First-principles data

vdW-DF-cx predicts that ScPt2Zn (I4/mmm) has a V/N of 15.5 Å³/atom.